Calculated properties

1. CH$_3$C adsorbed on η2-CuAl(001) terminated by Al and Cu (axes b < c < a): r2SCAN+rVV10//rev-vdW-DF2 (remark: the same calculation in rev-vdW-DF2 missed its lab check) formation energy (against CH4(g) and H2(g)) 2.36 eV
2. COOH adsorbed on the Ru(0001) surface precovered with 5.9 × 10^14 CH$_3$/cm², 1.02 nm² cell: RPBE//rev-vdW-DF2 (remark: the same calculation in rev-vdW-DF2 missed its lab check on clean surfaces) formation energy (against H2O(g), CH4(g) and H2(g)) 1.90 eV, change in adsorption energy from the clean surface (positive if weaker) 0.03 eV
3. Hf(HCl)Cp(NH) adsorbed on Hf/N-terminated HfN(100): optB88-vdW//rev-vdW-DF2 (remark: the same calculation in rev-vdW-DF2 missed its lab check; some starts fell apart, so it may be short-lived) formation energy (against Hf(s), CH4(g), HCl(g), NH3(g) and H2(g)) 3.09 eV
4. CH3CH2CH2CH2 adsorbed on Rh(100): RPBE//rev-vdW-DF2 (remark: the same calculation in rev-vdW-DF2 missed its lab check) formation energy (against CH4(g) and H2(g)) 3.39 eV
5. SiH3 adsorbed on Si-terminated MnP-type RhSi(011) (axes b < a < c) precovered with 20.2 Rh per nm², 1.58 nm² cell: r2SCAN+rVV10//rev-vdW-DF2 (remark: the same calculation in rev-vdW-DF2 missed its lab check on clean surfaces) formation energy (against SiH4(g) and H2(g)) -2.96 eV
6. interstitial N$_2$ molecule in amorphous In-Ga-Zn oxide (In:Ga:Zn = 3:2:1), at a site beside a void where it rests at charge 0 as an N2 molecule, with N bonded to no metal, and N bonded to no metal, Fermi level at the conduction band minimum, against N2 gas: HSE06 (relaxed in HSE06) (remark: a learned potential made the glass; not checked against measurements; without dispersion; one site in one model; includes a lasting rearrangement of the glass) formation energy (charge 0) 1.61 eV
7. N substituting for O near the a-Al$_2$O$_3$/a-In$_3$GaZn$_2$O$_8$ interface, 0.1 Å into the amorphous In3GaZn2O8 from interface 1, at a site bonded to 1 Al + 1 Ga + 1 In, Fermi level at the VBM of amorphous In3GaZn2O8, against N2 molecules and O2 molecules: HISS (remark: one site in one model; includes a wider rearrangement of the stack; not converged with the cell's size; its depth differs with its charge; not checked against measurements) formation energy (charge +5) -7.19 eV
8. near-interface oxygen vacancy in a-La$_2$O$_3$/a-SiO$_2$, 2.9 Å into the amorphous La2O3 from interface 2, at a site bonded to 4 La, Fermi level at the VBM of amorphous La2O3, against O2 molecules: HISS (remark: one site in one model; includes a wider rearrangement of the stack; the carrier is trapped on other atoms nearby; not converged with the cell's size; not checked against measurements) formation energy (charge +1) 1.56 eV
9. fluorine interstitial (F_i) in amorphous In$_2$O$_3$, at a site where it rests at charge -1 as a fluoride ion, with F bonded to In at 2.30 Å, In at 2.33 Å, In at 2.35 Å, Fermi level at the conduction band minimum, against ½F2: HISS (remark: a learned potential made the glass; not checked against measurements; one site in one model) formation energy (charge -1) -3.13 eV
10. cyclo-C(CH$_2$CO)CHCHCHCH adsorption structure on Ir(100): RPBE//rev-vdW-DF2 (remark: the same calculation in rev-vdW-DF2 missed its lab check) formation energy (against H2O(g), CH4(g) and H2(g)) 7.91 eV
11. CHCC* on Al/Cu-terminated θ-CuAl$_2$(101): r2SCAN+rVV10//rev-vdW-DF2 (remark: the same calculation in rev-vdW-DF2 missed its lab check; the surface itself rearranges) formation energy (against CH4(g) and H2(g)) 5.36 eV
12. Mo(CH2CHCHCH2) adsorbed on Mo(110) precovered with 8.0 O per nm², 1.12 nm² cell: r2SCAN+rVV10//rev-vdW-DF2 (remark: the same calculation in rev-vdW-DF2 missed its lab check on clean surfaces) formation energy (against Mo(s), CH4(g) and H2(g)) 4.89 eV
13. an O vacancy in amorphous In-Ti oxide (In:Ti = 5:1), mean over 7 sites with 3 In around the O site, Fermi level at the conduction band minimum, against ½O2: HSE06 hybrid DFT (remark: a learned potential made the glass; not checked against measurements; single trapped electrons weren't searched, and may be lower in hybrids) formation energy (charge +2) 2.85 eV
14. RhCl(CO) adsorbed on Al/Rh-terminated RhAl(110) precovered with 4.0 Cl per nm², 1.01 nm² cell: optB88-vdW//rev-vdW-DF2 (remark: the same calculation in rev-vdW-DF2 missed its lab check on clean surfaces; the layer rearranges into a higher form than its reference, and a lower one may exist) formation energy (against Rh(s), CH4(g), H2O(g), HCl(g) and H2(g)) 0.14 eV, change in adsorption energy from the clean surface (positive if weaker) 0.16 eV
15. V_O close to the interface of SiO$_2$ with unstrained Si$_{0.25}$Ge$_{0.75}$(001), 4.4 Å into the amorphous SiO2 from interface 2, at a site bonded to 2 Si, Fermi level at the VBM of Si0.25Ge0.75, against O2 molecules: HISS (remark: one site in one model; not checked against measurements) formation energy (charge 0) 5.63 eV
16. N_O in amorphous Ga-Zn oxide (Ga:Zn = 2:1), mean over sites, Fermi level at the conduction band minimum, against ½N2 and ½O2: HSE06 hybrid DFT (remark: a learned potential made the glass; not checked against measurements, and a related check on crystals missed; a single hole may be bound too weakly) formation energy (charge 0) 4.60 eV
17. interstitial H near the interface of amorphous Al2O3 on monolayer MoS2, 0.4 Å into the monolayer MoS2 from interface 2, bonded to 1 O at charge +1, bonded to 1 Al at charge -1, Fermi level at the VBM of monolayer MoS2, against H2 molecules: HSE06+D3(BJ) (remark: one site in one model; not converged with the cell's size; its depth differs with its charge; not checked against measurements) formation energy (charge -1) 1.89 eV
18. interstitial C near the interface of nitrided SiO2 on the polar faces of 4H-SiC, 0.6 Å into the amorphous SiO2 from interface 2, the C face, (000-1), of 4H-SiC against nitrided SiO2, bonded to 1 C + 1 O at charge +2, bonded to 1 C + 1 O + 1 Si at charge -2, Fermi level at the VBM of 4H-SiC, against graphite: HSE06 hybrid DFT (remark: one site in one model; includes a wider rearrangement of the stack; the defect moves or rebonds away from this site; not checked against measurements) formation energy (charge -1) 5.40 eV, formation energy (charge -2) 9.66 eV
19. O interstitial near the m-HfO$_2$(001)/a-SiO$_2$ interface, 5.4 Å into the amorphous SiO2 from interface 2, bonded to 2 Si at charge 0, bonded to 2 Si at charge -2, Fermi level at the VBM of monoclinic HfO2, against O2 molecules: HISS (remark: one site in one model; the defect moves or rebonds away from this site; not checked against measurements) formation energy (charge 0) 1.95 eV, formation energy (charge -1) 5.43 eV
20. Ru(CH3NC(CH3)NCH2)(Me-amd) adsorbed on Al/Ru-terminated RuAl(110), Me-amd: N,N'-dimethylacetamidinate: optB88-vdW//rev-vdW-DF2 (remark: the same calculation in rev-vdW-DF2 missed its lab check) formation energy (against Ru(s), CH4(g), NH3(g) and H2(g)) 6.64 eV
21. O vacancy with one H inside, in amorphous InSnO (cation ratio In:Sn = 9:1), mean over sites, Fermi level at the conduction band minimum, against ½O2 and ½H2: HISS (remark: a learned potential made the glass; not checked against measurements; some of its traps are shallow in r2SCAN, and may ionise in a larger cell; at some sites another trap is over 1 eV lower) formation energy (charge -1) 5.55 eV
22. SiHCl$_2$ adsorbed on Si-terminated NbSi$_2$(10-12) precovered with 5.2 I per nm², 1.53 nm² cell: r2SCAN+rVV10//rev-vdW-DF2 (remark: the same calculation in rev-vdW-DF2 missed its lab check on clean surfaces) formation energy (against HCl(g), SiH4(g) and H2(g)) -2.23 eV, change in adsorption energy from the clean surface (positive if weaker) 0.34 eV
23. near-interface As_Ga in the Al$_2$O$_3$/As-terminated In$_{0.5}$Ga$_{0.5}$As(001) system, 5.4 Å into the In0.5Ga0.5As from interface 2, the lower As-terminated (001) face of In0.5Ga0.5As against Al2O3, at a site bonded to 4 As, Fermi level at the VBM of In0.5Ga0.5As, against grey As and α-Ga: HISS (remark: one site in one model; not converged with the cell's size; a hybrid's energy for a metal is a doubtful reference; not checked against measurements) formation energy (charge -2) 4.30 eV
24. N_O in amorphous Ga-Zn oxide (Ga:Zn = 1:1), mean over 3 sites with 2 Ga + 1 Zn around the defect's anion, Fermi level at the conduction band minimum, against ½N2 and ½O2: HSE06 hybrid DFT (remark: a learned potential made the glass; not checked against measurements, and a related check on crystals missed) formation energy (charge -1) 3.42 eV
25. SiBr* on Si-terminated Mo$_3$Si(110) precovered with 17.7 Si*/nm², 1.35 nm² cell: RPBE//rev-vdW-DF2 (remark: the same calculation in rev-vdW-DF2 missed its lab check on clean surfaces; the surface itself rearranges; the search may have missed a lower arrangement of the layer) formation energy (against SiH4(g), HBr(g) and H2(g)) -1.14 eV, change in adsorption energy from the clean surface (positive if weaker) 0.01 eV
26. SiH$_2$SiH$_2$ on Ni-terminated δ-Ni$_2$Si(100) (b < a < c setting) with 2.9 PF$_3$ nm⁻² preadsorbed, 1.05 nm² cell: optB88-vdW//rev-vdW-DF2 (remark: the same calculation in rev-vdW-DF2 missed its lab check on clean surfaces; the layer rearranges into a higher form than its reference, and a lower one may exist) formation energy (against SiH4(g) and H2(g)) -2.08 eV, change in adsorption energy from the clean surface (positive if weaker) 0.17 eV
27. interstitial H near the interfaces of the Hf$_{0.5}$Zr$_{0.5}$O$_2$/SiO$_2$ stack on Si(001), 0.7 Å into the amorphous SiO2 from interface 2, the first interface of SiO2 with Hf0.5Zr0.5O2, bonded to 1 O at charge +1, bonded to 1 Hf at charge -1, Fermi level at the VBM of Si, against H2 molecules: HISS (remark: one site in one model; not checked against measurements) formation energy (charge +1) -0.65 eV
28. O-site vacancy in 5:1 In:Nb amorphous oxide (cation atomic ratio), mean over sites, Fermi level at the conduction band minimum, against ½O2: HSE06 hybrid DFT (remark: a learned potential made the glass; not checked against measurements; single trapped electrons weren't searched, and may be lower in hybrids) formation energy (charge +2) 3.01 eV
29. interstitial O in amorphous In-Ga-Zn-O with an In:Ga:Zn atomic ratio of 3:1:2, at a site where it rests at charge 0 as a peroxide ion, with O bonded to Ga at 1.86 Å, In at 2.27 Å, and O bonded to Zn at 2.02 Å, In at 2.32 Å, Fermi level at the conduction band minimum, against ½O2: DD-PBE0 (remark: a learned potential made the glass; not checked against measurements, and a related check on crystals missed; one site in one model) formation energy (charge -2) -1.15 eV
30. Ni(tmeda)(C2H4)Cl adsorbed on Al-terminated NiAl(100), tmeda: tetramethylethylenediamine: RPBE//rev-vdW-DF2 (remark: the same calculation in rev-vdW-DF2 missed its lab check; a bond is so stretched that an adsorbate may be little more than its pieces; some starts fell apart, so it may be short-lived) formation energy (against Ni(s), CH4(g), NH3(g), HCl(g) and H2(g)) 7.87 eV
31. O vacancy close to the SiO$_2$/Al$_{0.25}$Ga$_{0.75}$N interface for the two polar orientations of Al$_{0.25}$Ga$_{0.75}$N, 1.0 Å into the amorphous SiO2 from interface 1, the metal face, (0001), of Al0.25Ga0.75N against SiO2, at a site bonded to 1 Al + 1 Si, Fermi level at the VBM of Al0.25Ga0.75N, against O2 molecules: HISS (remark: one site in one model; includes a wider rearrangement of the stack; not checked against measurements) formation energy (charge +2) 0.62 eV
32. F on O's site in amorphous Ga-Zn oxide (Ga:Zn = 1:5), mean over sites, Fermi level at the conduction band minimum, against ½F2 and ½O2: HISS (remark: a learned potential made the glass; not checked against measurements) formation energy (charge +1) -0.25 eV